Simulation summary

- wurtzite GaN [P63mc], B on Ga's site next to interstitial N, charge 0, Cs symmetry, local vibrational mode: the 8th highest of 10, in a phonon gap: r2SCAN fraction of the mode's kinetic energy on one N atom 1.36 Å from the defect N atom 0.33, mode kinetic energy fraction on the defect B 0.15, kinetic energy distribution (KED) fraction for the more strongly contributing of 2 N atoms located 1.64 Å from the defect B 0.14, fractional contribution to the mode's kinetic energy from the smaller contributor of 2 nitrogen atoms 1.64 Å from the defect's boron 0.13, mode kinetic energy fraction on the defect N 0.03, squared amplitude of the normalised mass-weighted eigenvector on one N atom at a distance of 1.66 Å from the defect B 0.03
- HCOOH* → COOH* + H*, Ru(0001), 1.9 chd nm⁻² precoverage, 1.59 nm² cell, chd: 1,3-cyclohexadiene: optB88-vdW//rev-vdW-DF2 (remark: not checked against measurements) reaction energy with each species adsorbed separately -0.56 eV
- monoclinic HfO<sub>2</sub> [P2<sub>1</sub>/c], (C<sub>O</sub> + Ti<sub>Hf</sub>) complex, charge -1, spin 1/2, on the O site with 4 Hf at a mean 2.20 Å, about C1 symmetry, nucleus: O with 1 Ti at 2.02 Å and 2 Hf at 2.04 to 2.10 Å, 2.73 Å from the atom with the most spin: r²SCAN on HSE06 geometries (remark: this charge is never the stable one) ¹⁷O NQCC -1.24 MHz, Voronoi spin population of the atom 0.015 electrons
- vacancy on the C sublattice near the nitrided SiO<sub>2</sub>/4H-SiC interface on the polar faces, 6.4 Å into the 4H-SiC from interface 1, the Si face, (0001), of 4H-SiC against nitrided SiO2, at a site bonded to 4 Si: HSE06 (remark: one site in one model; this method missed its lab check) A<sub>iso</sub>(29Si) of the atom with the highest spin population, q = -1 -328.8 MHz
- Rh(CH<sub>2</sub>CHCH<sub>2</sub>)(CO)<sub>2</sub>* → Rh(CO)<sub>2</sub>* + CH<sub>2</sub>CHCH<sub>2</sub>* step on a mixed Al/Rh-terminated RhAl(110) slab carrying 2.0 co-adsorbed CH<sub>3</sub>CH(CH<sub>2</sub>)CH<sub>3</sub> per nm², 1.01 nm² cell: r²SCAN+rVV10//rev-vdW-DF2 (remark: the same calculation in rev-vdW-DF2 missed its lab check on clean surfaces' barriers; the layer rearranges into a higher form than its reference, and a lower one may exist) forward barrier E<sub>a</sub>,fwd, referenced to the adsorbed reactant 0.68 eV, saddle-point energy with respect to the gaseous reactant -2.85 eV, transition-state energy relative to that on the clean surface, both referenced to the gas phase -0.03 eV
- the aqueous cleavage of the Si-O bond of Si(OSiH3)F2-OSiH3 (a cluster model of SiO2) by HF2⁻, 4 further explicit waters, etchant at 1 mol/L, associative path: ωB97M-V/C-PCM//B3LYP-D4 (remark: this method missed its lab check) G<sub>rel</sub> of the product complex (25 °C, reference: infinitely separated reactants) -4.4 kJ/mol
- Si vacancy containing 2 H atoms close to the interface between Si<sub>2</sub>N<sub>2</sub>O and the underlying Si(001), 3.5 Å into the Si from interface 1: HISS (remark: one site in one model; not checked against measurements) binding energy against dissociation into 2 free H atoms (positive = bound), with charge -2 conserved 6.53 eV
- monoclinic ZrO<sub>2</sub>(-111) hydroxylated to 4.5 bridged OH groups/nm², C atom (bonded to 3 H and C; one of 6 alike) of intact adsorbed SiH2(NHtBu)2, coverage 0.75 per nm²: r²SCAN+rVV10 (remark: a bond of the surface opens) C–H bond length 1.09 Å, bond length d(C-C) 1.53 Å, height above the topmost non-hydrogen atom of the adsorbate-free surface 2.3 Å
- gas-phase ion-pair formation e⁻ + Sn(NMe2)2 → Sn(NMe2)⁻ + NMe2⁺ (rearranged) + e⁻: ωB97M-V//ωB97X-D3(BJ) (remark: not checked against measurements) thermochemical threshold at 0 K 7.65 eV
- wurtzite ZnO [P63mc], Ag on Zn's site next to interstitial Li, charge +1, spin 1/2, about Cs symmetry, nucleus: O with 4 Zn at 1.94 to 1.98 Å, 4.55 Å from the atom with the most spin: HSE06 ¹⁷O principal hyperfine coupling constant (smallest in magnitude) 0.05 MHz, ¹⁷O principal hyperfine coupling constant (middle by magnitude) 0.05 MHz, ¹⁷O HFC principal value A<sub>ii</sub> (greatest in magnitude) -5.63 MHz, core-polarisation term of the isotropic ¹⁷O HFCC 1.55 MHz
- TaN [P-6m2], Sc on Ta's site, rich limits set by the pure elements or spontaneous vacancies, ignoring other compounds: r2SCAN (remark: not checked against measurements) Sc impurity formation energy in the Ta-rich limit, referenced to bulk Sc -0.07 eV, Sc impurity formation energy in the N-rich limit, referenced to bulk Sc -2.72 eV
- tetragonal P42/nmc HfO<sub>2</sub> with Y substituting 6.25% of the cation sites and charge-compensating vacancies on 1.56% of the O sites, clamped to the polar phase's (111) plane at -3% biaxial strain, in its own lowest orientation, one quasi-random Hf30Y2O63 cell: r²SCAN+rVV10 (remark: the tetragonal cell is distorted, and is tetragonal only on average) average length of bonds to Hf 2.118 Å